Calculated properties

We ran r2SCAN meta-GGA on PtRhO4 in P2/m, No. 10 and found that its magnetic polarization J is 0.18 T and its electron spin polarisation at εF is -87 %.
When C17H19ClN2O3 in C2, No. 5 is calculated with r2SCAN+rVV10, the rate of change of the band gap with pressure is -10.2 meV/GPa, the calculated change in band gap per unit volumetric strain is 0.17 eV, the calculated hydrostatic deformation potential of the lowest direct gap (dE/d ln V) is -0.17 eV and the K is 16.1 GPa.